Simulation summary

Formula	Space group	Case	Theory	Remark	Result	experimental value
Bi2Sb2STe5	P1	neutral Te vacancy (site 5 of 5), 30-atom cell, from the pure elements	r2SCAN+rVV10	doubtful: it includes the strain energy of another functional's geometry	E_form 1.3 eV	-
GaAl5Sb6	Cm, No. 8	(010) surface plane, 19.8 Å thin film	DFT-PBE	-	electron affinity χ 4.0 eV	-
K2S	Fm-3m	(111) surface, 12.9 Å film	DFT (LDA)	-	VBM depth below vacuum 3.1 eV	-
Sn4CuAg11	Fmm2, No. 42	-	vdW-DF-cx	-	density of states N(E) averaged over approximately E_F ± 0.4 eV 0.275 states/eV per atom	-
fluorite-type Ga2Au	-	(111) surface plane, 10.5 Å thin film	DFT-PBEsol	-	specific surface energy 0.8 J m-2	-
ZrHfCO	R3m, No. 160	neutral C vacancy (VC), 28-atom supercell	DFT (LDA)	-	density of states N(E) averaged over approximately E_F ± 0.4 eV 0.386 states/eV per atom	-
Co2Hf3Ge3	Cmcm, No. 63	-	DFT-PBEsol	-	cell volume per atom 16 Å3/atom	-
AgInI4	P2/m	sheet, 1 layer	PET-OMAD-S+D3(BJ) (machine-learned potential)	-	formation enthalpy -0.6 eV atom⁻¹	-
ZnPd3	P6_3/mmc, No. 194	-	PW91	-	density of states N(E) averaged over approximately E_F ± 0.2 eV 1.057 states/eV per atom	-
AlGaP2	P-4m2, No. 115	neutral Ga antisite on the P site (GaP), 32-atom supercell	DFT-PBE	doubtful: the moment doesn't fit the electron count, so bands are partly filled on this k-mesh	total spin moment per cell 0.889 Bohr magnetons; highest spin magnetic moment among all atomic sites 0.098 Bohr magnetons	-
Al10MoW	P312, No. 149	neutral W antisite on the Al site (WAl) (site 5 of 5), 36-atom supercell, referenced to the pure elements	DFT-PBE	-	E_form 1.1 eV	-
MgCd2Zn3O6	C2	(100) surface, 15.2 Å film	hybrid DFT (HSE06)	-	VBM depth below vacuum 6.6 eV	-
PdCuAgCo	P3m1, No. 156	-	DFT-PBEsol	-	magnetic moment 0.5 μB per atom	-
InGaSb2	P3m1	-	PET-OMat-S (machine-learned potential)	-	formation enthalpy -0.1 eV atom⁻¹	-
TiPdSi2	Pmn21	(100) surface, 7.8 Å film	DFT-PBE	-	density of states N(E) averaged over approximately E_F ± 0.2 eV 0.555 states/eV per atom	-
FePdSi4	R-3m	neutral Si vacancy (7-fold site), 24-atom cell	DFT-PBEsol	-	density of states N(E) averaged over approximately E_F ± 0.4 eV 0.470 states/eV per atom	-
Ag4PtIr3	P-6m2, No. 187	-	DFT-PBE	-	density of states N(E) averaged over approximately E_F ± 0.4 eV 0.877 states/eV per atom; spin polarization around the Fermi energy -8.59 %; highest spin magnetic moment among all atomic sites 0.323 Bohr magnetons	-
TiCdBr5Cl	-	ultrathin sheet	HSE03	-	electron affinity χ 5.2 eV	-
CoMnGe	P6_3/mmc, No. 194	-	DFT-PBEsol	-	formation enthalpy -0.2 eV atom⁻¹	-
W3Se5S	-	Sb-on-Se substitution (SbSe) (site 2 of 3) in a sheet, 1 of 20 replaced	SCAN	doubtful	work function 5.1 eV	-
InAg3	C2/m, No. 12	(100) surface plane, 5.0 Å thin film	optB88-vdW	-	work function 4.4 eV	-
TiNiSi4	R-3m	(11-20) surface, 7.3 Å film	DFT-PBE	-	work function 4.5 eV	-
scheelite-type ReAgO4	-	-	DFT (r2SCAN)	-	calculated bandgap energy 2.2 eV	-
TaScSrBaO6	F-43m, No. 216	-	hybrid DFT (HSE06)	doubtful: it includes the strain energy of another functional's geometry	enthalpy of mixing ΔH_mix from the Fm-3m end members Ba2ScTaO6 and Sr2ScTaO6 4.950 meV per atom	-
zinc-blende MgTe	-	(110) surface plane, 11.5 Å thin film	PBEsol+SOC	-	VBM depth below vacuum 5.6 eV	-
chalcopyrite InAgS2	-	(110) surface plane, 8.4 Å thin film	PET-OMat-S (machine-learned potential)	-	specific surface energy 0.3 J m-2	-
wurtzite InP	P6_3mc, No. 186	(11-20) surface plane, 6.3 Å thin film	DFT-PBE	-	VBM depth below vacuum 5.5 eV	InP (F-43m): ionisation energy = 5.75 eV
TeSe5	P1, No. 1	neutral Se vacancy (VSe) (site 2 of 5), 30-site supercell, μ_Te at the Te-rich limit	DFT (r2SCAN)	doubtful: it includes the strain energy of another functional's geometry	E_form 0.7 eV	-
SnSi2Ge3	Cm, No. 8	neutral Ge antisite on the Si site (GeSi) (site 3 of 4), 36-atom supercell	HSE06@PBE	-	calculated maximum gap around the Fermi energy 0.747 eV; calculated gap between the highest occupied and lowest unoccupied levels 0.747 eV	-
Cd2Mg2I5Cl3	-	ultrathin sheet	HSE06@PBE	-	electron affinity χ 3.6 eV	-
body-centered cubic Mo	-	(001) surface plane, 4.7 Å thin film	DFT-PBE	-	density of states N(E) averaged over approximately E_F ± 0.2 eV 2.233 states/eV per atom	-
Pd3Ir	P-3m1, No. 164	(10-10) surface plane, 9.4 Å thin film	DFT (LDA)	-	work function 5.6 eV	-